Crystal & Symmetry & Functional & Result \\
\hline
Co8Pd & I4/mmm & DFT (r2SCAN) & V/N 11.4 A^3/atom \\
Na2RhSnO6 & P21/c & DFT (r2SCAN) & ρ 5.36 g/cm3; formation energy ΔE$_{cp}$ relative to the most competing phases 163 meV/atom; E$_{coh}$ per atom 4.07 eV/atom \\